Task: estimate the ωB97M-V//ωB97X-D3(BJ) result for the gas-phase addition WO2Cl2 + SiCl(CH3)3 → WO(Si(CH3)3(O))Cl3 (remark: not checked against measurements).
Answer: reaction enthalpy ΔHr (298 K) -69.2 kJ/mol, ΔrG(100 °C, 1 bar) -3.8 kJ/mol, ΔrG(200 °C, 1 bar) 14.9 kJ/mol, ΔrG(300 °C, 1 bar) 33.6 kJ/mol and ΔrG(400 °C, 1 bar) 52.3 kJ/mol

Task: estimate the B3LYP-D4/C-PCM result for the first transition state in the aqueous oxidation of the Si-H bond of SiH2(GeH3)-H (a cluster model of SiGe) by H2O2 with NH3 (3 further explicit waters, etchant at 1 mol/L, its parts already together, multistep oxidation; at this point: Si-O forms).
Answer: internuclear distance of the scissile Si–H bond to the leaving group 1.484 angstrom, magnitude of the imaginary vibrational frequency 78 cm^-1, Si-O distance (forming bond) 2.299 angstrom and ∠(forming bond, bond to LG) 82 degrees

Task: estimate the HSE06 ΔSCF on r²SCAN+rVV10 geometries result for a surface Hf atom (bonded to 6 O, and to O of the adsorbate; 1.8 Å below the adsorbate-free surface's top heavy atom; one of 2 alike) beside reacted 2,2,6,6-tetramethyl-3,5-heptanedione (enol) (split into C11H19O2 (on Hf) and H (on O)) on hydroxylated (-111) face of monoclinic-phase HfO2 bearing 2.3 terminal and 2.3 bridging OH groups per square nanometer (surface concentration Γ = 0.57 nm⁻²) (remark: its lab check passed, but had no case like this; other products may be lower; less sure for a transition metal in a compound).
Answer: Hf 4f7/2 binding energy shift relative to the substrate peak 0.14 eV

Q: What does DFT-r2SCAN give for a substrate-free layer, 1.13 nm thick, parallel to the (112) plane of niobium arsenide [I41md] (10-atomic-layer slab with inequivalent surfaces, ordered H overlayer adsorbed on the Nb-terminated top at a coverage of 3.2 atoms nm⁻², current in the [1-10] direction at 300 K) (remark: not checked against measurements; magnetic here, unlike the bulk, perhaps spuriously; functionals differ widely on its moments; very sensitive to the Fermi level)?
A: The G_ball/W is 0.715 G₀/nm, the conductance per unit cross-section in the ballistic limit is 0.0489 ×10¹⁵ S/m², the ballistic conductance per unit area relative to bulk is 0.870, the conductivity normalised by its bulk value at the same constant τ is 0.236, the percentage of ballistic conductance carried by majority-spin electrons is 87 % and the ballistic conductance normalised by that of the bare film for the same transport direction is 1.01.

Q: What does RPBE on r²SCAN geometries give for Re diffusion by exchange with a vacancy in Al1 C1 Ti2 [P63/mmc] (replacing aluminum, with an aluminum-site vacancy as its partner) (remark: the same calculation in r2SCAN missed its lab check; diffusion in real samples may be far faster)?
A: The activation energy of diffusion with equilibrium vacancies, referenced to bulk Al is 3.32 eV.

Task: estimate the DD-PBE0 on HSE06 geometries result for the (Ga_Si–Mg_Si) defect complex in 4H-silicon carbide (4H polytype, charge -1, spin 1, on the hexagonal site of Si and the quasi-cubic site of Si, about C1 symmetry, nucleus: Si with 4 C at 1.81 to 1.89 Å, 1.81 Å from the atom with the most spin) (remark: the ground state is unsure).
Answer: spin density integrated over the atom's Voronoi cell 0.006 electrons

Task: estimate the harmonic transition-state theory on RPBE//rev-vdW-DF2 result for the fragmentation of adsorbed SiF2N(CH3)2 into N(CH3)2 and SiF2 adspecies on Si-terminated Mo5Si3(110).
Answer: log₁₀ of the forward rate constant kf (s⁻¹) at 200 °C 9.0, log₁₀ of the forward rate constant kf (s⁻¹) at 300 °C 9.9, log₁₀ of the forward rate constant kf (s⁻¹) at 400 °C 10.5 and log₁₀(k_−1/s⁻¹), reverse step, per site with θ = 1 for each reacting adsorbate, T = 300 °C 6.2

Q: What does BEEF-vdW on rev-vdW-DF2 geometries give for an ordered monolayer of the silanetriol C18H40O3Si (O-H* + R-Si(OH)3 → O-Si(OH)2R* + H2O, R = octadecyl) on hydroxylated monoclinic ZrO2(-111) at a bridging-OH density of 4.5 nm⁻² (2.25 molecules/nm², 1 per cell) (remark: this kind of calculation missed its lab check; such changes were mostly too negative; the silanes aren't cross-linked; protons moved, so the layer isn't quite the equation's product; includes a rearrangement of the surface)?
A: The work function shift ΔΦ on coating (vacuum-level step, excluding band bending) is -0.61 eV.

Task: estimate the DFT-HSE06 result for the (Ti_Hf–V_O) defect complex in hafnium silicate [I41/amd] (charge -1, spin 1/2, about Cs symmetry, nucleus: O with 1 Si at 1.61 Å, 1 Ti at 2.11 Å and 1 Hf at 2.20 Å, 2.11 Å from the atom with the most spin).
Answer: site-projected net spin of p character (PAW sphere) 0.002 electrons

Q: What does HSE06 on r²SCAN geometries give for 4H-SiC (P63mc) doped with 7.6×10²⁰ cm⁻³ Mn (1.56% of the Si sublattice) (periodic neutral impurity centers of 3m symmetry, pseudo-cubic site with a first shell of 4 C, pristine r2SCAN lattice vectors, non-SOC calculation) (remark: not checked against measurements; another form is close in energy, and other methods may prefer it)?
A: The magnetic moment per impurity atom is 3 μ_B, the Mn magnetic moment is 3.32 μ_B and the magnetic moment on the atoms neighboring Mn is -0.39 μ_B.

Task: estimate the r²SCAN+rVV10 result for an unsupported 5-cation-layer (111) slab cleaved from ferroelectric o-Hf0.5Zr0.5O2 (Pca21) (polarization along c, alternating Hf and Zr planes, 2 O replaced by NH per 45 Å² cell on each surface) (remark: not checked against measurements).
Answer: (d_2,3 − d_bulk)/d_bulk for cation planes numbered from the +P face 0.4 %, (d_3,4 − d_bulk)/d_bulk for cation planes numbered from the +P face -0.5 % and (d_4,5 − d_bulk)/d_bulk for cation planes numbered from the +P face -0.2 %

Q: What does LAK on r²SCAN geometries give for a Ga atom (bonded to 4 O; 2.41 Å from the defect) at interstitial H (charge -1; as a hydroxyl; nearest metals Ga at 2.4 Å, In at 2.6 Å, In at 2.7 Å, In at 2.7 Å and In at 3.2 Å) in amorphous In-Ga-Zn oxide (In:Ga:Zn = 10:1:1) (remark: such values missed their lab check; a learned potential made the glass; metals trap two of the electrons, and in HSE06 such forms are almost never as stable as charge +1; includes a lasting rearrangement of the glass)?
A: The gallium-71 quadrupolar coupling C_Q is -20.5 MHz.

Task: estimate the DFT-r2SCAN result for the (Au_Si–H_i) defect complex in silicon-I (charge-state-specific ground-state geometry) (remark: the spin is unsure).
Answer: relaxation volume ΔV_rel of the 0 charge state 6.3 Å³, lowest (most negative or least positive) strain derivative of the formation energy among defect orientations, (001) biaxial tension, q = 0 -103 meV/%, maximum dE_f/dε over defect orientations for biaxial tensile strain in the (001) plane, charge state 0 -21 meV/%, rate of change of the formation energy with uniaxial-stress tensile strain along [110], q = 0, lowest value over orientations -87 meV/% and strain derivative of the defect formation energy for uniaxial stress along [110] (tensile strain positive), charge state 0, maximum over defect orientations -3 meV/%

Task: estimate the DD-PBE0 on HSE06 geometries result for the (La_Al–La_Al) defect complex in α-aluminum oxide [R-3c] (charge +1, spin 1/2, about C1 symmetry, nucleus: La with 10 O at 2.11 to 3.05 Å, part of the defect, 2.64 Å from the atom with the most spin).
Answer: spin density integrated over the atom's Voronoi cell -0.005 electrons

Q: What does DFT-PBEsol give for the Br adatom on the (0001) surface of ruthenium [P63/mmc] (unreconstructed, with the B step (close-packed, with a triangular microfacet), on the vicinal (01-19) surface with terraces 10.5 Å wide on average, between A and B steps in turn, one Br per 8.1 Å of step, with Br at the step, bonded to 2 Ru of the step's edge, 1 Ru of the step's foot and 2 Ru of the terrace) (remark: not checked against measurements; on a coarse k-mesh; may be a saddle)?
A: The relative energy (lowest-energy step site set to zero) is 0.62 eV.

Q: What does binary-encounter-Bethe (BEB) theory on G0W0 levels//ωB97X-D3(BJ) give for gaseous AlH(iPr) (name: hydrido(isopropyl)aluminium) (remark: not checked against measurements)?
A: The electron-impact total ionization cross section (TICS) at 50 eV is 13.0 Å², the electron-impact total ionization cross section (TICS) at 70 eV is 13.2 Å², the electron-impact total ionization cross section (TICS) at 100 eV is 12.4 Å², the electron-impact total ionization cross section (TICS) at 200 eV is 9.42 Å², the electron-impact total ionization cross section (TICS) at 500 eV is 5.33 Å² and the electron-impact total ionization cross section (TICS) at 1000 eV is 3.18 Å².

Q: What does r²SCAN+rVV10 give for a C atom (in C7H9; bonded to H and 2 C, and to Ir of the surface; C-C 1.49 to 1.50 Å, C-surface Ir 2.12 Å) of the adsorbed product of the step Ru(EtCp)2 → Ru(EtCp)* + EtCp* on bare Ir(111) (coverage 0.98 per nm²) (remark: the product may have lower forms)?
A: The carbon–hydrogen bond length is 1.09 angstrom and the vertical offset Δz from the highest non-H atom of the pre-adsorption surface is 2.1 angstrom.

Q: What does RPBE//rev-vdW-DF2 give for the reaction Al(N(CH3)2)2(MeCp)* → Al(N(CH3)2)2* + (MeCp)* on Al-terminated D023-ZrAl3(110)?
A: The activation barrier relative to the adsorbed reactant is 0.37 eV and the ETS − E(gas-phase reactant) is -0.64 eV.

Q: What does DFT-PBEsol give for the band of the Al-O stretch of OH bonded to Al (mixed with the bend of OH bonded to Al; 3 modes per cell) at the reacting site before the step O-H* + SiMe3(NMe2) → O-SiMe3* + HNMe2 on AlN(10-10) surface with each top-layer Al capped by one OH and each top-layer N by one H (0.9 nm² per periodic cell) (remark: not checked against measurements)?
A: The IR intensity per cell with the field normal to the surface is 150 km/mol.

Q: What does r²SCAN+rVV10 give for P on Cd's site in zinc-blende CdTe [F-43m]?
A: The number of unpaired electrons per defect of charge +1 is 0.0 and the number of unpaired electrons per defect of charge 0 is 1.

Q: What does DFT-r2SCAN give for a Ga atom (bonded to 5 O; 3.33 Å from the defect) at an O vacancy (charge 0; the missing O was bonded to 2 Ga and 1 Zn; nearest metals Ga at 1.4 Å, Zn at 1.8 Å, Ga at 2.0 Å, Zn at 3.1 Å and Zn at 3.2 Å) in amorphous oxide of Ga and Zn in the atomic ratio 1:1 (remark: such values missed their lab check; a learned potential made the glass)?
A: The gallium-71 quadrupolar coupling C_Q is -21.7 MHz and the EFG asymmetry parameter η is 0.53.

Task: estimate the harmonic transition-state theory on RPBE//rev-vdW-DF2 result for the reaction Al(Me-amd)Cl2* → AlCl2* + Me-amd* on Al-terminated Ni2Al3(10-11) (Me-amd: N,N'-dimethylacetamidinate) (remark: the barrier may be far too high, as the path may not begin at the reactant's lowest pose).
Answer: log₁₀ of the forward rate constant kf (s⁻¹) at 200 °C 13.0, log₁₀ of the forward rate constant kf (s⁻¹) at 300 °C 13.1, log₁₀ of the forward rate constant kf (s⁻¹) at 400 °C 13.1, log₁₀(k_−1/s⁻¹), reverse step, per site with θ = 1 for each reacting adsorbate, T = 300 °C 5.6 and common logarithm of the reaction probability per molecule striking the surface from the gas at 300 °C -2.2

Q: What does RPBE//rev-vdW-DF2 give for the PtCl2(CO)2* → PtCl(CO)2* + Cl* elementary reaction on Si-terminated PtSi ((011) facet, axes b < a < c) with an I precoverage of 5.7 per nm² (slab cell with a surface area of 1.58 nm²) (remark: the barrier may be far too high, as the top wasn't joined to the reactant; any barrier to entering the layer is left out; no saddle, as the path falls straight to the products)?
A: The highest energy on the proposed pathway, relative to the vapor-phase reactant is 2.14 eV.

Q: What does rev-vdW-DF2 on r²SCAN+rVV10 geometries give for the reaction Si-O + CH3OH → Si-OCH3 + H-O of one molecule with one Si-O bond in organosilica glass (SiCOH) with Si:CH3 = 3:1 (model composition Si30C10O55H30) (attack on the Si of an SiO4 unit at one 1.62 Å bond chosen for a low saddle point, leaving O shared by 2 Si with a bridging angle of 122°) (remark: the same calculation in r2SCAN+rVV10 missed its lab check on reaction energies; the glass is a bond-switching model)?
A: The reaction energy relative to the gas-phase molecule and the pristine glass (negative = exothermic) is -0.20 eV.

Q: What does PBEsol on rescaled r²SCAN geometries give for brittle cleavage parallel to the (100) crystallographic plane of barium zirconate [Pm-3m] (cubic perovskite phase, separation between atomic layers spaced 2.10 Å, Zr/O outer layer on one fracture face and Ba/O outer layer on the other) (remark: not checked against measurements)?
A: The maximum traction under rigid separation (estimated at the r2SCAN peak-traction opening) is 18.1 GPa.

Q: What does LAK on r²SCAN geometries give for an O atom (bonded to 2 In and 1 Zn; 3.83 Å from the defect) at interstitial H (charge -1; as H on metal; nearest metals In at 1.8 Å, Zn at 2.7 Å, In at 2.8 Å, Zn at 2.9 Å and Zn at 2.9 Å) in amorphous oxide of In and Zn in the atomic ratio 1:5 (remark: such values missed their lab check; a learned potential made the glass; usually not the lowest form at this charge; includes a lasting rearrangement of the glass)?
A: The ¹⁷O QCC (C_Q) is 4.34 MHz.

Q: What does DFT-r2SCAN give for an O atom (neighbours Ga at 1.89 Å (which has 4 O), Ga at 1.93 Å (4 O), Ga at 1.97 Å (5 O); 2.45 Å from the defect) at an O vacancy holding two H (charge 0; as two H on metals; the missing O was bonded to 3 Ga; nearest metals Ga at 1.6 Å, Ga at 2.1 Å, Ga at 2.4 Å, In at 3.3 Å and Ga at 3.4 Å) in amorphous oxide of In and Ga in the atomic ratio 1:1 (remark: not checked against measurements; a learned potential made the glass; includes a lasting rearrangement of the glass; with the core hole its sign may differ)?
A: The ΔEB(O 1s, initial state) with respect to the pristine-film O average is 0.93 eV and the initial-state oxygen 1s core-electron binding energy minus that of the same atom without the defect is 0.58 eV.

Task: estimate the transition-state theory on PBEsol with r²SCAN+rVV10's prefactor result for a lone Sn ad-atom on W(100) (remark: the same calculation in r2SCAN+rVV10 missed its lab check on barriers; the prefactor is assumed, and may be tenfold off).
Answer: exchange rate per path with a surface atom at 25 °C 6.7e-17 s⁻¹, exchange rate per path with a surface atom at 100 °C 4.2e-11 s⁻¹, exchange rate per path with a surface atom at 250 °C 0.00017 s⁻¹ and exchange rate per path with a surface atom at 400 °C 0.76 s⁻¹

Task: estimate the DFT-r2SCAN result for interstitial H near the HfO2/GaAs(001) interface, the GaAs being Ga-terminated (2.5 Å into the GaAs from interface 2, the lower cation-terminated (001) face of GaAs against HfO2, bonded to 1 As at charge +1, bonded to 1 Ga at charge -1) (remark: one site in one model; shallow levels aren't counted; its depth differs with its charge).
Answer: equilibrium trap charge state with the Fermi level at Ev of GaAs 1 e and stable charge state at the CBM of GaAs -1 e

Q: What does LAK on r²SCAN geometries give for an O atom (bonded to 1 In, 1 Ga and 1 Zn at 1.81 to 2.12 Å) in amorphous In-Ga-Zn oxide (In:Ga:Zn = 2:1:3) (defect-free, quenched sample 4) (remark: such values missed their lab check; a learned potential made the glass)?
A: The ¹⁷O QCC (C_Q) is 4.12 MHz.

Q: What does r²SCAN-D4//ωB97X-D3(BJ) give for the isolated MoO2Cl2(thf) complex splitting into MoO2Cl2 and THF (thf: tetrahydrofuran) (remark: not checked against measurements)?
A: The ΔE_diss(0 K) is 0.53 eV.

Task: estimate the r²SCAN on r²SCAN+rVV10 geometries result for a free-standing (001) film of 6 cation layers cut from antipolar orthorhombic (Pbca) ZrO2 (indexed on a 10.1 × 5.3 × 5.1 Å cell, bare, doped with 2 Y for Zr and 1 O vacancy per 53 Å² cell, dopants in the second cation layer) (remark: the same calculation in r2SCAN+rVV10 missed its lab check; the doped film is only metastable with the dopants in the middle; includes a rearrangement of a face with the dopants in the middle).
Answer: Y segregation energy relative to the slab centre (negative if favourable) -0.478 eV per Y